With HSE06+D3(BJ), we obtain for C6H2F4O2 (#14) a lowest optical phonon at the zone centre (negative if imaginary) of 31.73 cm⁻¹.
With PET-OMAD-S (machine-learned potential), we obtain for ZnAl3AsTe4 (P1) a lowest optical phonon at the zone centre (negative if imaginary) of 45.43 cm⁻¹.
With GGA-PBEsol, we obtain for Ti2ReIr2CoAl2 (#115) a lowest optical phonon at the zone centre (negative if imaginary) of 121.0 cm⁻¹.
With MEAM (force field), we obtain for Ni2Mn (#164) (remark: not the ground state; doubtful) a lowest optical phonon at the zone centre (negative if imaginary) of 113.7 cm⁻¹.
With EAM (force field), we obtain for Fe3PtNi12 (#123) a lowest optical phonon at the zone centre (negative if imaginary) of 73.73 cm⁻¹.
With HSE06, we obtain for Zr3TaIn2C2 (#156) a lowest optical phonon at the zone centre (negative if imaginary) of 61.08 cm⁻¹.
Calculations on ReCoIn (#107) with r²SCAN yield a lowest optical phonon at the zone centre (negative if imaginary) of 100.7 cm⁻¹.
With r²SCAN, we obtain for zinc-blende GaSb (#216) (under biaxial strain of -2.4% in the (001) plane) a lowest optical phonon at the zone centre (negative if imaginary) of 231.2 cm⁻¹.
With MACE-MPA-0 (machine-learned potential), we obtain for NbIr2Al6 (#69) a lowest optical phonon at the zone centre (negative if imaginary) of 49.26 cm⁻¹.
Calculations on Zn2Si2P3Sb (#5) with SevenNet-0 (machine-learned potential) yield a lowest optical phonon at the zone centre (negative if imaginary) of 72.65 cm⁻¹.
With PET-OMat-S (machine-learned potential), we obtain for Mn2Ta2CSi2 (#139) a lowest optical phonon at the zone centre (negative if imaginary) of 41.22 cm⁻¹.
With LDA, we obtain for Co4Pt5Cd (#123) a lowest optical phonon at the zone centre (negative if imaginary) of 41.23 cm⁻¹.